Simulation summary

W$_{2}$TaSe$_{4}$Te$_{2}$ [No. 156] / HSE (remark: doubtful: it includes the strain energy of another functional's geometry) / formation energy -0.49 eV per atom
BeZn2SeTe2 [P3m1] / PET-OMAD-S (machine-learned potential) / formation energy -0.47 eV per atom
intermetallic ZrTi$_{2}$Pt [No. 40] / r²SCAN / formation energy -0.63 eV per atom
Lu$_{2}$CS [No. 166] / r2SCAN-L / formation energy -1.53 eV per atom
lithium zirconium iridium silicide LiZrIrSi [No. 216] / SCAN+rVV10 / formation energy -0.95 eV per atom
dysprosium silver selenide DyAgSe$_{2}$ [No. 166] / GGA-PBEsol / formation energy -1.14 eV per atom
gallium indium nitride Ga$_{2}$In$_{3}$N$_{5}$ [No. 12] / WC (remark: doubtful: it includes the strain energy of another functional's geometry) / formation energy 0.10 eV per atom
yttrium germanide YGe$_{2}$ [No. 141] / LDA / formation energy -0.59 eV per atom
yttrium copper sulfide YCuS$_{2}$ [No. 12] / HSE / formation energy -1.62 eV per atom
cesium tantalum sulfide Cs$_{3}$TaS$_{4}$ [No. 121] / LDA / formation energy -1.39 eV per atom
SnPt$_{2}$S$_{2}$Se$_{4}$ [No. 156] / r2SCAN+rVV10 (remark: doubtful: it includes the strain energy of another functional's geometry) / formation energy -0.47 eV per atom
LiSn2Cl5 [P1] / GGA-PBEsol / formation energy -1.21 eV per atom
intermetallic CaMg$_{2}$Ir [No. 63] / PET-OMAD-S (machine-learned potential) / formation energy -0.31 eV per atom
platinum sulfide PtS [No. 225] / SOGGA / formation energy -0.05 eV per atom [measured: PtS (cooperite, P42/mmc): formation enthalpy -0.423 eV/atom]
HgZn4SSe4 [I-4m2] / PET-OMat-S (machine-learned potential) / formation energy -0.61 eV per atom
indium gold antimonide In$_{3}$Au$_{2}$Sb$_{5}$ [No. 12] / GGA-PBEsol / formation energy -0.03 eV per atom
anatase-type SnO2 [I41/amd] / HSE / formation energy -1.62 eV per atom [measured: SnO2 (tetragonal, P42/mnm): formation enthalpy -577.63 kJ/mol (298 K)]
Zr2VGe6 [C222] / PET-OMat-S (machine-learned potential) / formation energy -0.39 eV per atom
titanium nickel antimonide TiNi$_{2}$Sb [No. 225] / GGA-PBEsol / formation energy -0.39 eV per atom
gold indium antimonide Au$_{3}$InSb$_{2}$ [No. 63] / GGA-PBEsol / formation energy -0.12 eV per atom
Li2CdGeS4 [I-42m] / r²SCAN / formation energy -1.01 eV per atom
antiperovskite Ca$_{3}$SnO / r²SCAN / formation energy -1.82 eV per atom
intermetallic TiCoCuZn [No. 216] / r²SCAN / formation energy -0.21 eV per atom
HfZrS$_{3}$Se [No. 6] / r2SCAN+D3(BJ) / formation energy -1.80 eV per atom